Calculated properties

compound & symmetry & case & method & remark & result \\
\hline
Rb₂NaAgTiS₄ & C222 & same cell size and shape as Rb₂NaAgTiSe₄ & DFT-PBEsol & without LO-TO splitting & ω_max(Γ) 408 cm-1 \\
TiV₄W & F4̄3m & +2% (001) biaxial strain & hybrid DFT (HSE06) & - & calculated Eg 0.00 eV \\
Au₂SnSb & R3̄m & - & hybrid DFT (HSE06) & - & calculated Eg 0.00 eV \\
Ca₆PtAg & Amm2 & ε_[010] = +0.75%, uniaxial & DFT (r2SCAN) & - & maximum first-shell Ag–neighbour separation r_max 3.338 Å; average strain perpendicular to the loading direction -0.313 % \\
ZrSe₂I₂ & C2/m & +1% (001) biaxial strain & r²SCAN+D3(BJ) & - & a 7.370 Å; cell length b 12.91 Å; unit cell dimension c 7.476 Å; ρ 5.027 g cm⁻³; avg. NN distance rNN 2.664 Å; shortest Zr–neighbor distance in the first coordination shell 2.741 Å \\
Ga₄TeS₃Se₂ & Cm & - & DFT-PBEsol & - & ⟨ε∞⟩ 6.219; n_avg (long-wavelength limit, mean over directions) 2.494 \\
HgTlAlSeTe₃ & P1 & - & DFT (r2SCAN) & - & ΔEf -0.38 eV/atom \\
NaAlAsH & P6₃mc & at 12 GPa & PBEsol+D3(BJ)-ATM & - & static relative permittivity 9.6 \\